First-principles data

1. Zn3MgSe4 [P-43m], Si-on-Se substitution, ordered alloy: r2SCAN meta-GGA silicon Bader net charge at a total defect charge of +4 1.40 e, silicon Bader net charge at a total defect charge of +2 0.64 e, silicon Bader net charge at a total defect charge of +1 -0.10 e, silicon Bader net charge at a total defect charge of -1 -0.60 e, silicon Bader net charge at a total defect charge of -2 -0.76 e
2. Zn2SnO4 [P4122], Si on Sn's site: r2SCAN meta-GGA (remark: this charge state isn't settled) silicon Bader net charge at a total defect charge of +2 3.31 e
3. β-Si3N4(0001) surface terminated with 6.0 F and 6.0 NH per nm², top Si atom (originally bonded to 3 N and 1 F) carrying 1 CH3COO (the surface has 1 F fewer), 1.50 nm^2 surface supercell: r²SCAN+rVV10 Bader charge on Si 3.25 e, combined Bader charge of the ligands -0.85 e, outward relaxation of the Si atom 0.01 Å, shortest bond length between the Si atom and the surface 1.69 Å, number of bonds still linking the Si atom to the surface 3
4. Al3GaP4 [P-43m], Si-on-P substitution, ordered alloy: r2SCAN meta-GGA silicon Bader net charge at a total defect charge of +1 -1.33 e, silicon Bader net charge at a total defect charge of 0 -1.51 e, silicon Bader net charge at a total defect charge of -1 -1.86 e